Calculated properties

Q: What does rev-vdW-DF2 give for a bilayer of GaSe-type Ga2SSe (Se-Ga-Ga-S from the bottom) on PtSe2 in AbC CbbC stacking (sites lettered from the bottom, anions in capitals, strained to a common lattice) (remark: not checked against measurements; sensitive to the choice of valence shells)?
A: The energy relative to AbC AccA stacking is 77.58 meV per unit cell and the interlayer spacing d (between the facing atomic planes) is 3.793 Å.

Q: What does r2SCAN meta-GGA give for N on O's site in amorphous In-Ga-Zn oxide (In:Ga:Zn = 2:3:1) (charge +1, as N bonded to an O, with O bonded to Ga at 1.92 Å, Ga at 2.35 Å, and N bonded to Ga at 1.89 Å, Ga at 1.95 Å, In at 2.30 Å) (remark: a learned potential made the glass)?
A: The O-N bond length is 1.505 Å, the highest harmonic vibrational frequency of the defect atoms (host fixed) is 829 cm-1, the net Bader charge of that oxygen atom is -0.91 e and the net Bader charge of that nitrogen atom is -0.93 e.

Task: estimate the harmonic transition-state theory on rev-vdW-DF2 result for the elementary step Al(CH₃)₂Cl* → Al(CH₃)Cl* + CH₃* over the Al termination of Al₃Ta(110) in the presence of preadsorbed bromine (7.2 atoms/nm²) (1.4 nm² cell) (remark: this method missed its lab check on clean surfaces' barriers; the barrier may be far too high, as the path may not begin at the reactant's lowest pose; the surface itself rearranges; counts from the reactant's rearranged layer; the top may be too high, as its layer is in a higher form than the reactant's; may include a further rebuilding of the surface; may be too fast, as any rise to the separated fragments isn't counted).
Answer: log10 of the reactive sticking coefficient at 300 °C, neglecting site blocking by the layer -12.7

Q: What does rev-vdW-DF2 give for the band of the O-H stretch of OH bonded to Al (2 modes per cell) at the reacting site before the step Al-O-H* + HfCl4 → Al-O-HfCl3* + HCl (earlier: AlMe3 monomer binds at O-H and loses Me as CH4, then H2O replaces the grafted group's Me with OH, releasing CH4 (twice)) on (101)-oriented alpha-cristobalite SiO₂ with 4.9 Q3 Si-OH surface sites per nm² (1.6 nm² cell) (remark: such values missed their lab check in r2SCAN+rVV10)?
A: The mean harmonic wavenumber weighted by IR intensity is 3761 cm-1.

Q: What does RPBE//r2SCAN+rVV10 give for Mo(211) + 2.1 N/nm² (adsorbed on the bare surface) (0.97 nm² cell) (remark: its electronic state is in doubt; r2SCAN+rVV10 missed its lab check on level shifts; r2SCAN+rVV10's magnetism here may be an artefact)?
A: The φ is 4.02 eV and the work function shift with respect to the unmodified surface is 0.08 eV.

Task: estimate the RPBE//r2SCAN+rVV10 result for the etch step (*Ge)2(*GeH)GeH + F2(g) → (*Ge)2(*GeH)GeF + HF(g) (F2 replacing H) on H-terminated Ge(100)-(2×1) (one H per dimer atom) (1.28 nm² cell) (remark: not checked against measurements).
Answer: ΣE(isolated products) − ΣE(isolated reactants) -5.72 eV

Q: What does r2SCAN meta-GGA give for an O atom (bonded to 2 In and 2 Zn; 2.91 Å from the defect) at an O vacancy (charge 0; the missing O was bonded to 2 In and 2 Zn; nearest metals Zn at 1.7 Å, In at 1.8 Å, In at 2.1 Å, Zn at 2.3 Å and Zn at 3.0 Å) in amorphous InZnO_x (In/Zn = 1/1) (remark: not checked against measurements; a learned potential made the glass; with the core hole its sign may differ)?
A: The initial-state contribution to the O 1s binding energy shift from the average over O atoms in the defect-free film is -0.26 eV and the defect-induced initial-state shift in the O 1s binding energy of the same atom is 0.03 eV.

Q: What does r2SCAN meta-GGA give for a Ge–N defect pair (Ge_Ga–Nᵢ) in gallium nitride GaN (in its lowest form at each charge) (remark: not checked against measurements)?
A: The Ω_rel for q = +1 with EF at the valence-band maximum is 11.8 Å³, the relaxation volume at charge +1, Fermi level at the bottom of the conduction band is 17.5 Å³, the linear strain dependence of the formation energy under in-plane biaxial tension on (001), defect charge +1, Fermi level pinned at the valence band edge is -240 meV/%, the dE_f/dε for uniaxial stress ∥ [100] (ε > 0 in tension, q = +1, EF = E_VBM, min. over orientations) is -140 meV/% and the maximum strain derivative of the defect formation energy over orientations, uniaxial tension along [100], charge state +1, Fermi level at the VBM is -24 meV/%.

Q: What does DD-r2SCAN give for Hg at the Ti position (Hg_Ti) in tetragonal SrTiO₃ (net spin 1 μB at charge -1 and 0 μB at charge -2) (remark: one charge is never the lowest (negative U); depends on the cell's size; may include a distortion of the host itself; such values missed their lab check)?
A: The energy released on relaxing charge state -1 from the equilibrium geometry of charge state -2 to its own is 0.97 eV, the dimensionless Huang–Rhys coupling constant S for the defect relaxing in charge state -1 from its charge -2 geometry is 34, the effective vibrational quantum ħΩ at charge -1 along the generalized coordinate Q between charge states -1 and -2 is 21 meV, the energy released on relaxing charge state -2 from the equilibrium geometry of charge state -1 to its own is 1.10 eV, the dimensionless Huang–Rhys coupling constant S for the defect relaxing in charge state -2 from its charge -1 geometry is 38 and the effective vibrational quantum ħΩ at charge -2 along the generalized coordinate Q between charge states -1 and -2 is 23 meV.

Task: estimate the G0W0@ωB97X-D3(BJ)//ωB97X-D3(BJ) result for gaseous TiI3 (name: titanium triiodide) (remark: not checked against measurements).
Answer: binding energy of occupied level 7 counted down from the HOMO, degenerate levels counted once 12.0 eV, binding energy of occupied level 8 counted down from the HOMO, degenerate levels counted once 12.0 eV, binding energy of occupied level 9 counted down from the HOMO, degenerate levels counted once 21.0 eV and binding energy of occupied level 10 counted down from the HOMO, degenerate levels counted once 21.2 eV

Q: What does r2SCAN meta-GGA give for interstitial H in the GeO₂/Ge(111) interface region (6.2 Å into the Ge from interface 1, bonded to 2 Ge at charge +1, bonded to 1 Ge at charge -1) (remark: one site in one model; shallow levels aren't counted)?
A: The thermodynamically stable charge state with the Fermi level at the Ge valence band maximum is 1 e and the stable charge state with the Fermi level at the conduction band minimum of Ge is -1 e.

Q: What does PBEsol ΔSCF on r2SCAN+rVV10 geometries give for a surface Ti atom (bonded to H and 8 Si, and to B of the adsorbate; level with the adsorbate-free surface's top heavy atom) beside intact adsorbed BH3 on clean C54-TiSi₂(001) slab (coverage 0.64 per nm²) (remark: its lab check passed, but had no case like this; the thin slab distorts; the surface is metastable, as it has a lower form; its calibration, in a metal, may not carry over; a bond of the surface opens)?
A: The Ti 2p3/2 binding energy (referenced to the Fermi level, calibrated to one measured line) is 453.94 eV.

Q: What does LAK on r2SCAN geometries give for an O atom (bonded to 2 In, 1 Ga and 1 Zn at 1.98 to 2.11 Å) in amorphous multicomponent oxide with In, Ga and Zn cations in a mole ratio of 2:1:1 (defect-free, quenched sample 8) (remark: such values missed their lab check; a learned potential made the glass)?
A: The C_Q(¹⁷O) is 1.70 MHz.

Task: estimate the r2SCAN meta-GGA result for TiO2 (space group P42/mnm) (rutile-type structure, in tension along [100], other stresses relaxed) (remark: past the first instability in r2SCAN).
Answer: true stress σ at a tensile strain of 17.5% 27.6 GPa, true stress σ at a tensile strain of 20% 30.0 GPa, true stress σ at a tensile strain of 22.5% 31.8 GPa, true stress σ at a tensile strain of 25% 32.6 GPa, true stress σ at a tensile strain of 27.5% 33.2 GPa and true stress σ at a tensile strain of 30% 33.1 GPa

Q: What does HSE06-D3(BJ)//r2SCAN+rVV10 give for a neutral O atom on Sb's site in bare GaSb(110) (1.58 nm² cell) (remark: r2SCAN+rVV10 missed its lab check; includes a rearrangement of the surface; the dopant has lost some of that site's bonds)?
A: The total-energy difference E_surface layer − E_6th layer is -1.42 eV, the segregation energy, 6th atomic layer → 2nd atomic layer (negative = favourable) is -0.73 eV, the segregation energy from the sixth atomic layer to the third atomic layer, negative if favourable is -0.05 eV and the E(layer 4) − E(layer 6) is -0.12 eV.

Q: What does r2SCAN with semicore states give for an In atom (bonded to 5 O at 2.02 to 2.21 Å) in amorphous InZnO_x (In/Zn = 2/1) (defect-free, quenched sample 6) (remark: such values missed their lab check, which had only other elements; a learned potential made the glass)?
A: The ¹¹⁵In nuclear quadrupole coupling constant (C_Q) is 194 MHz.